## PbZr2SnSe6 (R-3)
DFT-r2SCAN results
highest hole effective mass in any crystal direction: 1.95 m_0
VB1–VB2 splitting at the VBM: 1.07 eV
closest approach in energy of the top valence band to the next lower band around the VBM: 0.91 eV
splitting between the spin-up and spin-down valence band maxima: 0.00 eV

## Li2Ba3Te2F4(116) (I4/mmm)
DFT-r2SCAN results
E_surf: 0.5 J m-2

## Sc2AsTe (R-3m)
DFT-r2SCAN results
E_f: -1.5 eV/atom

## NaCu7Ti2Se8 (P-4m2)
DFT-r2SCAN results
volume per atom: 21 Å³/atom

## Y3C2Cl2 (R-3m), spin-orbit: if heavy
isotropic Eliashberg theory in r²SCAN results
superconducting Tc within the isotropic approximation to Eliashberg theory: 0.0 K

## ScHf2N2 (Immm)
DFT-r2SCAN results
net magnetic moment μ: 0.0 Bohr magnetons per atom

## YGeTe3 (Cmc21), temperature: 900, bands: hse06, carriers: holes, doping: 19
phonons at Γ and the response to a field (r²SCAN+rVV10) results
low-frequency dielectric constant used as input to AMSET: 11.9
effective polar-optical-phonon (POP) energy: 22 meV

## NaAl(CN2)2 (Pnnm)
B3LYP results
static relative permittivity: 9